DFT results

AlN(0001) with 75% of a monolayer of F, counted per top Al atom, recoil ejection of AlF from the surface, AlF incl. shared ligands, outward surface-normal kick, 3 Al-N, 1 F-Al surface bonds, Al 1.81 Å below the top atom, 1.00 nm² cell, 0 K / r2SCAN molecular dynamics (remark: not checked against measurements) / estimated outward kinetic energy of the ejected AlF2 after a recoil of 13.7 eV 0.31 eV / estimated outward kinetic energy of the ejected AlF2 after a recoil of 14.45 eV 0.89 eV